Calculated properties

[LAK on r2SCAN geometries] amorphous indium-zinc oxide (2:1 In:Zn), Zn atom (bonded to 4 O; to 5 O without the defect; 3.04 Å from the defect) at an O vacancy with one H 3.7 Å away (charge -1; as H on metal; the missing O was bonded to 1 In and 2 Zn; the metals nearest to the vacant site are Zn at 1.7 Å, In at 1.8 Å, Zn at 1.8 Å, Zn at 3.0 Å and In at 3.4 Å) (remark: such values missed their lab check; a learned potential made the glass; it may ionize in a larger cell; metals trap two of the electrons, and in HSE06 such forms are almost never as stable as charge +1): C_Q (e²qQ/h) of ⁶⁷Zn = -27.9 MHz
[HSE06] Ga-vacancy defect near the interface of a pseudomorphically strained In0.5Ga0.5As epilayer on InP(001), 5.2 Å into the In0.5Ga0.5As from interface 1, at a site bonded to 4 As, Fermi level at the VBM of In0.5Ga0.5As, against α-Ga (remark: one site in one model; the defect moves or rebonds away from this site; a hybrid's energy for a metal is a doubtful reference; not checked against measurements): formation energy of the defect with charge q = +3 = 3.01 eV, formation energy of the defect with charge q = +2 = 3.17 eV, formation energy of the defect with charge q = 0 = 3.59 eV
[ωB97X-D3(BJ)] the transition state of the gas-phase insertion MoO2Cl2 + GeH2 → MoO2(GeH2Cl)Cl, singlet path, step 2 of 2: Mo-Cl internuclear distance for the bond broken in going from reactants to products = 3.04 Å, bond order (Mayer) of the Mo–Cl bond broken on going from reactants to products = 0.21, d(Mo–Ge) for the bond formed by the reaction = 2.54 Å, Mo-Ge Mayer bond order (bond formed by the reaction) = 0.90, d(Ge–Cl) for the bond formed by the reaction = 2.20 Å, Ge-Cl Mayer bond order (bond formed by the reaction) = 0.89
[HSE06] wurtzite GaN, complex of a Mg-on-Ga substitution and the N vacancy, net spin 0 μB at charge +2 and 1 μB at charge +1 (remark: one charge is never the lowest (negative U); such values missed their lab check): emission linewidth at 0 K for electron capture by the +2 charge state = 0.42 eV
[HSE06 ΔSCF on r2SCAN+rVV10 geometries] bare β-Si3N4(0001), N atom (bonded to 2 C and Si, and to Si of the surface; N-C 1.49 to 1.51 Å, N-Si 2.13 Å, N-surface Si 1.81 Å) of intact adsorbed SiH2(NEt2)2, coverage 0.67 per nm² (remark: not checked against measurements; the surface is metastable, as it has a lower form; partly dissociated, with a bond stretched by over 18%; at best metastable, as a reacted form is lower): N 1s CLS relative to N bonded to 2 C and one Si in free bis(diethylamino)silane = 1.17 eV
[r2SCAN] amorphous In-Zn oxide (In:Zn = 1:2), O vacancy holding one H (charge -1; with two electrons trapped on metals) (remark: not checked against measurements; a learned potential made the glass; without the cell's charged background, about 0.2 eV higher per unit of positive charge; with the core hole its sign may differ; most sites may ionize in a larger cell; some sites include a lasting rearrangement of the glass; most sites are probably less stable than at charge +1): mean of 24 per-site averages of the initial-state O 1s XPS binding energy shift for oxygen within 4 Å of the defect, with respect to the same atoms in its absence = -0.03 eV, ΔBE(O 1s) (initial state, with defect minus without for the same atoms, mean over O at r ≤ 4 Å from the defect, min over 24 sites) = -0.30 eV, initial-state O 1s binding energy shift (averaged over O atoms within 4 Å of the defect, relative to the same atoms in the defect-free structure, maximum of 24 sites) = 0.13 eV
[r2SCAN] alpha-quartz GeO2 in P3_121, no. 152, complex of a F-on-O substitution and the O vacancy, charge +1, atom: O with 3 Ge at 1.85 to 2.04 Å, 2.0 Å from the defect: O Bader charge q (ground state) = -1.28 e, change in O Bader charge relative to the perfect crystal = -0.02 e
[RPBE on r2SCAN+rVV10 geometries] one Sc atom on a substrate-free 1T-PtS2 single layer with an isolated S vacancy in the upper atomic plane of S (remark: the same calculation in r2SCAN+rVV10 missed its lab check): energy of the transition state for crossing the sheet, with the free atom as zero = -3.17 eV, energy of the penetration transition state referenced to the adatom on the pristine sheet = 0.48 eV
[DD-PBE0 on r2SCAN geometries] W atom dissolved interstitially in amorphous HfO2, Fermi level at mid-gap (remark: not checked against measurements; a learned potential made the glass): most stable charge state = 5 e
[LC-ωPBE-D3(BJ)/SMD//B3LYP-D4] the aqueous cleavage of the Si-As bond of SiF3-AsH2 (a cluster model of arsenic-doped silicon) by water, 3 further explicit waters, in pure water, associative path (remark: this method missed its lab check): reactant-complex free energy at 25 °C, referenced to the free reactants = 30.3 kJ/mol, relative free energy ΔG of the adduct IM1 at 25 °C (separated reactants taken as zero) = 12.4 kJ/mol, Gibbs free energy of the second intermediate (adduct) relative to the separated reactants at 25 °C = 12.8 kJ/mol, Gibbs free energy at 25 °C of the 3rd activated complex (Si-As bond scission plus 2 hydrogen transfers) minus that of the isolated reactants = 41.4 kJ/mol, ΔG of the product complex vs. separated reactants (25 °C) = -56.9 kJ/mol
[r2SCAN] amorphous gallium-zinc oxide (1:1 Ga:Zn), O atom (bonded to 2 Ga and 1 Zn; 2.63 Å from the defect) at an O vacancy holding one H (charge -1; as H on metal; the missing O was bonded to 2 Ga and 1 Zn; nearest metals Ga at 1.4 Å, Ga at 2.0 Å, Zn at 2.0 Å, Ga at 3.3 Å and Ga at 3.5 Å) (remark: not checked against measurements; a learned potential made the glass; metals trap two of the electrons; includes a lasting rearrangement of the glass; without the cell's charged background, about 0.2 eV higher per unit of positive charge; with the core hole its sign may differ): O 1s BE shift (initial state only) vs. mean O BE of the defect-free film = 0.04 eV, defect-induced initial-state shift in the O 1s binding energy of the same atom = 0.25 eV
[one-shot HSE06 on r2SCAN+rVV10 orbitals and geometries] isolated slab with 6 metal-atom layers built from bulk antipolar Pbca Hf0.5Zr0.5O2 in the (100) orientation, indexed on a 10.0 × 5.2 × 5.1 Å cell, Hf and Zr in alternate planes, with 2 NH3 taken up on each face per 27 Å² cell (remark: this method missed its lab check; sensitive to the arrangement of H; the k-mesh can miss a band edge): ionization energy from the bulk VBM averaged over both surfaces = 5.39 eV
[PBEsol ΔSCF on r2SCAN geometries] zinc-blende InP, complex of a Cd-on-In substitution and a N-on-P substitution, charge -1, atom: N with 3 In at 2.20 to 2.21 Å and 1 Cd at 2.30 Å, part of the defect (remark: such values missed their lab check; one k-point can split like atoms by about 0.3 eV): N 1s binding energy minus that of nitrogen substituting for phosphorus in charge state 0 = -0.49 eV
[r2SCAN+rVV10] alpha-AlF3 (01-12), 5-fold coordinated site, ligand transfer F* + AlH(CH3)2 → H* + AlF(CH3)2, which hands H to a top Al atom (originally bonded to 5 F), 1.92 nm² cell (remark: the saddle may be that of another motion): ZPE correction to Ea (from the adsorbed state) = 0.00 eV, difference in zero-point vibrational energy between the transition state and the separated reactants = 0.07 eV
[PBEsol] tetragonal (P42/nmc) phase of Hf0.5Zr0.5O2 doped with Zn on 3.12% of cation sites, with 1.56% of the O sites vacant for charge compensation, clamped to the polar phase's (111) plane at -2% biaxial strain, in its own lowest orientation, one quasi-random Zr16Hf15ZnO63 cell (remark: the same calculation in r2SCAN+rVV10 missed its lab check; the tetragonal cell is distorted, and is tetragonal only on average): energy relative to the polar orthorhombic Pca2_1 film = 8.1 meV per formula unit
[r2SCAN+rVV10] polar orthorhombic (Pca21) Hf0.5Zr0.5O2 with Sr on 6.25% of the cation sites and Nb on 12.5% of the cation sites, stress-free, one quasi-random Hf13Zr13Nb4Sr2O64 cell, uniform polarization reversal through the tetragonal structure (remark: not checked against measurements; probably an upper bound): polarization reversal barrier = 39.4 meV per formula unit
[r2SCAN+rVV10//rev-vdW-DF2] CO on Al-terminated D0₂₃-ZrAl3(110) (remark: the same calculation in rev-vdW-DF2 missed its lab check): adsorbate binding energy (negative = attractive) = -1.06 eV, formation energy taking CH4(g), H2O(g) and H2(g) as reference states = 2.01 eV
[G0W0@ωB97X-D3(BJ)//ωB97X-D3(BJ)] gaseous BCl3(AsH3), name: (arsine)trichloroboron (remark: not checked against measurements): binding energy of occupied level 9, counted from the highest, with levels of like energy grouped = 22.8 eV, binding energy of occupied level 10, counted from the highest, with levels of like energy grouped = 24.6 eV, binding energy of occupied level 11, counted from the highest, with levels of like energy grouped = 25.9 eV
[RPBE//r2SCAN+rVV10] ZnF2(110) with one added ZnF2 unit, ligand transfer F* + AlCl(CH3)2 → Cl* + AlF(CH3)2, which hands Cl to the added Zn atom (originally bonded to 5 F), 1.65 nm² cell (remark: r2SCAN+rVV10 missed its lab check on barriers; a higher saddle may lie on the way): Ea from the adsorbed state = 0.13 eV, TS energy relative to separated reactants = -1.14 eV, barrier for the reverse step, starting from the adsorbed products = 0.50 eV
[r2SCAN+rVV10] rutile TiO2 with 1 Ti replaced by Er and 1 interstitial hydrogen in a supercell of 16 formula units, lowest arrangement found, stress-free, space group P1, the ideal rutile cell's axes a ≤ b (remark: not checked against measurements; the rutile cell can't hold a distortion that may lower it): cell parameter a = 4.584 Å, cell length b = 4.658 Å, cell parameter along the c axis = 2.987 Å, V/Z = 31.89 Å³, maximum angular distortion of the unit cell from 90° = 0.9 °
[r2SCAN with half a core hole] amorphous indium-gallium oxide (1:2 In:Ga), O atom (neighbours Ga at 1.88 Å (which has 5 O), Ga at 1.92 Å (5 O), In at 2.06 Å (5 O)), defect-free, quenched sample 8, 1 eV broadening, energy scale calibrated to ZnO's measured peak (remark: such values missed their lab check; a learned potential made the glass): E_onset (O K-edge, σ = 0.25 Mb) = 532.38 eV, spectral centroid Ec of the oxygen K-edge absorption in the range 528 to 548 eV = 539.42 eV, energy of the 1st of 4 peaks in the oxygen K-edge X-ray absorption spectrum = 534.7 eV, position of the 2nd of 4 oxygen K-edge absorption peaks = 537.2 eV, O K-edge XANES peak position (peak 3 of 4) = 540.6 eV, photon energy of the 4th of 4 absorption maxima at the oxygen K edge = 547.0 eV
[rev-vdW-DF2] reaction Ru(C2H5)Cp(CO)2* + O* → Ru(CH3CH)Cp(CO)2* + OH* on Ru(10-15) precovered with 5.9 O per nm², 1.69 nm² cell (remark: the layer rearranges into a higher form than its reference, and a lower one may exist; the search may have missed a lower arrangement of the layer): length of the breaking C-H bond in the transition state = 1.35 Å, H···O distance in the TS geometry (bond making) = 1.34 Å, transition-state imaginary-mode wavenumber with immobile slab atoms, sign dropped = 1421 cm-1, net adsorbate charge at the transition state from Bader analysis = -1.47 e, zero-point energy correction to the forward activation energy = -0.18 eV
[r2SCAN] zinc-blende ZnTe, tellurium divacancy, in its lowest form at each charge (remark: not checked against measurements): relaxation volume ΔV_rel of the 0 charge state = -24.5 Å³, minimum dE_f/dε over defect orientations for biaxial tensile strain in the (001) plane, charge state 0 = 43 meV/%, (dE_f/dε_∥)_max over orientations, (001) biaxial strain, tension positive, q = 0 = 124 meV/%, strain derivative of the defect formation energy for uniaxial stress along [110] (tensile strain positive), charge state 0, minimum over defect orientations = 9 meV/%, strain derivative of the defect formation energy for uniaxial stress along [110] (tensile strain positive), charge state 0, maximum over defect orientations = 87 meV/%
[r2SCAN] diffusion of the pair of substitutional Mo and a vacancy on Al sites along the Σ5 (310)[001] symmetric tilt grain boundary in CsCl-type IrAl (remark: not checked against measurements): energy barrier to migration along [1-30] = 5.22 eV